Computed values

- CsRbNa$_2$Cd$_2$O$_4$ (C2): AM05 effective mass of electrons 0.31 m_0
- Sr$_4$O$_2$TeSe (Amm2): r2SCAN+D4 effective mass of electrons 0.33 m_0
- ZrPtSSe$_3$ (Cm): HSE06+D3 effective mass of electrons 0.43 m_0
- Sn5S6Se4 (C2/m): LDA (remark: doubtful: the k-points may have missed a band edge, or a crossing of bands) effective mass of electrons 0.38 m_0
- cesium rubidium silver antimonide CsRb$_2$Ag$_3$Sb$_2$ (R$\bar{3}$m): r2SCAN effective mass of electrons 0.33 m_0
- ordered GeS$_{0.5}$Te$_{0.5}$ (Pmc2$_1$), freestanding sheet, N = 2 layers: optB88-vdW (remark: doubtful) effective mass of electrons 0.18 m_0
- Na$_3$Sr$_3$Sb$_2$Bi (P$\bar{6}$2m): PBEsol effective mass of electrons 0.09 m_0
- ordered CdTe$_{0.75}$Se$_{0.25}$ (P$\bar{4}$3m): PBEsol effective mass of electrons 0.05 m_0
- Ta3NbN4O4 (Cm): mBJ (remark: doubtful) effective mass of electrons 2.00 m_0
- Te$_2$AsPS (C2/m): LDA (VWN) effective mass of electrons 0.08 m_0
- yttrium niobium iridium antimonide YNbIr$_2$Sb$_2$ (Pmn2$_1$): TASK effective mass of electrons 0.67 m_0
- sodium silver fluoride NaAgF$_2$ (C2/m): r2SCAN effective mass of electrons 0.98 m_0
- InAl$_3$Ga$_2$Se$_5$S (Cm): LDA (remark: doubtful) effective mass of electrons 0.38 m_0
- magnesium beryllium zinc telluride MgBeZn$_2$Te$_4$ (P3m1): HISS (remark: doubtful) effective mass of electrons 0.17 m_0
- beryllium zinc mercury telluride BeZn$_2$Hg$_2$Te$_5$ (Pm): revTPSS effective mass of electrons 0.06 m_0
- PbSn3S4 (Pm): GLLB-SC effective mass of electrons 0.23 m_0